* hydroxylated (-111) surface of monoclinic ZrO2 with 4.5 bridging OH groups per nm², surface Zr atom (bonded to 6 O, and to O of the adsorbate; 1.6 Å below the adsorbate-free surface's top heavy atom) beside the adsorbed product of the step OH* + MeSO3H → O3SMe* + H2O, 0.75 nm⁻² coverage: HSE06 ΔSCF on r2SCAN+rVV10 geometries (remark: its lab check passed, but had no case like this; the product may have lower forms; less sure for a transition metal in a compound) core-level Zr 3d5/2 binding-energy shift (relative to the substrate's own line) -0.28 eV